First-principles data

BLYP run on AlGaO3 [No. 155], R32 configuration, 75% heteroatomic pairs (remark: doubtful: it includes the strain energy of another functional's geometry) finished: energy relative to the R3c order = 11.36 meV/atom